First-principles data

Hf3SiO8 in I-42m by DFT (r2SCAN) (remark: signs depend on the cell's orientation) -> second-order nonlinear coefficient d14 2.55 pm/V
Cu2MgGeTe4 in I-42m by HSE06 with spin–orbit coupling -> intrinsic conductivity per unit relaxation time (σ/τ) at T = 600 K 0.0049 ×10¹⁸ per Ω m s, intrinsic conductivity per unit relaxation time (σ/τ) at T = 900 K 0.088 ×10¹⁸ per Ω m s
CuIn2 in Fm-3m by DFT (r2SCAN) -> total e–ph coupling constant 0.32, relative contribution of the three lowest phonon branches to λ 38 %, critical temperature for superconductivity 0.00 K, superconducting Tc from anisotropic theory 0.00 K, Sommerfeld constant γ including the electron-phonon factor (1 + λ) 3.0 mJ/(K² mol of formula units), N(E_F) for both spins 0.32 per eV per atom
Mg2TaMoO6 in R3 by r2SCAN+U -> square root of the per-axis mean-square displacement (MSD) of Mg at 298 K 0.074 angstrom, square root of the per-axis mean-square displacement (MSD) of Ta at 298 K 0.054 angstrom, square root of the per-axis mean-square displacement (MSD) of Mo at 298 K 0.054 angstrom, square root of the per-axis mean-square displacement (MSD) of O at 298 K 0.073 angstrom
Zn2TaN3 in Cmc2_1 by DFT (r2SCAN) -> conduction-band Fröhlich electron–phonon coupling constant 0.963, e⁻ polaron binding energy 70 meV, polaron mass for electrons 0.94 mₑ, Fröhlich electron-phonon coupling parameter for holes 1.37, E_bind of the hole polaron 100 meV, polaronic hole mass 2.1 mₑ
YBi3V4O16 in C222 by DFT (r2SCAN) (remark: signs depend on the cell's orientation) -> piezoelectric stress coefficient e14 -0.19 C/m², piezoelectric stress coefficient e25 0.19 C/m², piezoelectric stress coefficient e36 0.10 C/m²
SrPdF4 in I4/mcm, at 300 K by DFT (r2SCAN) -> lattice thermal conductivity κ_L 5.4 W m-1 K-1, κ_lat without phonon-isotope scattering 5.4 W m-1 K-1, lattice thermal conductivity at a grain size of 100 nm 3.6 W m-1 K-1, phononic thermal diffusivity 2.3 mm²/s, C_V/V 2.39 MJ/(m³ K), C_v-weighted anharmonic phonon linewidth as % of frequency 2.8
alpha-Na2PtO3 in C2/c, at 300 K by DFT (r2SCAN) -> cubic-to-harmonic force ratio in percent at classical thermal displacements 16, four-phonon share of heat-carrying phonon scattering in per cent 10, coherences' conductivity κ_C as a percentage of total lattice thermal conductivity 4